DFT results

Compound & Symmetry & Theory & Result & observed \\
\hline
Sc2CrMn3 & C2 & DFT (r2SCAN) & maximum spin moment within an atomic sphere 3.58 μB & - \\
NiMn₃Sn₂(PO₄)₆ & P1, no. 1 & r²SCAN+U & maximum spin moment within an atomic sphere 4.05 μB & - \\
Y₈Co & P6̄2m, no. 189 & DFT (r2SCAN) & maximum spin moment within an atomic sphere 1.19 μB & - \\
RbGd₂CuTe₄ & Cmcm, no. 63 & r²SCAN+rVV10 & maximum spin moment within an atomic sphere 7.02 μB; energy of the lowest competing magnetic order relative to the lowest altermagnetic order -3.3 meV per magnetic atom & - \\
MgMnAu₆ & C2/m, no. 12 & DFT (r2SCAN) & maximum spin moment within an atomic sphere 4.34 μB & - \\
hexagonal close-packed europium & - & DFT (r2SCAN) & maximum spin moment within an atomic sphere 7.36 μB & Eu (phase not stated): ordered moment = 5.9 μB (for Eu, 4.2 K, neutron diffraction) \\
FeSc₂TiO₆ & P1, no. 1 & r²SCAN+U & maximum spin moment within an atomic sphere 3.38 μB & - \\
Cm₂BrCl₅ & Pm, no. 6 & r²SCAN+rVV10 & maximum spin moment within an atomic sphere 6.76 μB & - \\
Ti₄V₃Co₅ & Amm2, no. 38 & DFT (r2SCAN) & maximum spin moment within an atomic sphere 0.36 μB & - \\
TiCoPtZn & F4̄3m, no. 216 & DFT (r2SCAN) & maximum spin moment within an atomic sphere 1.60 μB & - \\
Rb₃TlNp₂S₆ & C2/m, no. 12 & r²SCAN+rVV10 & maximum spin moment within an atomic sphere 2.87 μB & - \\
C₅H₅CoN₅O₃ & P1̄, no. 2 & r²SCAN+rVV10 & maximum spin moment within an atomic sphere 2.55 μB & - \\